Computed values

r²SCAN+SOC gives a neutral Au vacancy (site 2 of 3) in Sr2Au4AlSn3 (P-4m2) (30-atom cell, from the pure elements) (remark: doubtful: it includes the strain energy of another functional's geometry) a formation energy of 0.93 eV.